DFT results

We ran SevenNet-0 (machine-learned potential) on ordered AgTe0.5S1.5(010) (Cc, No. 9) (film thickness 5.7 Å) and found that its surface energy σ is 0.11 J m-2.
When Sr2SnS3(001) (C2/c, No. 15) (film thickness 7.9 Å) is calculated with SG4 (remark: doubtful: it includes the strain energy of another functional's geometry), the surface energy σ is 0.42 J m-2.
We ran PET-OMat-S (machine-learned potential) on Pd2Sn3(0001) (P63/mmc, No. 194) (film thickness 13.0 Å) and found that its surface energy σ is 0.62 J m-2.
We ran DFT (PBEsol) on the (110) surface of CuZn8 (I4/mmm) (11.4 Å film) and found that its surface energy σ is 1.13 J m-2.
When the (11-20) surface of CrIr2Pd (R-3m) (8.0 Å film) is calculated with HSE06 hybrid DFT (remark: doubtful: it includes the strain energy of another functional's geometry), the surface energy σ is 2.49 J m-2.
We ran PET-MAD-S 1.6 (machine-learned potential) on the (101) surface of Zr5Mo (P4/mmm) (6.4 Å film) and found that its surface energy σ is 1.92 J m-2.
When Hf4RhIn(110) (P4/mmm, No. 123) (film thickness 9.1 Å) is calculated with DFT (PBEsol), the surface energy σ is 1.87 J m-2.
When ScTi5Co6(001) (Immm, No. 71) (film thickness 6.3 Å) is calculated with r2SCAN meta-GGA (remark: doubtful), the surface energy σ is 2.48 J m-2.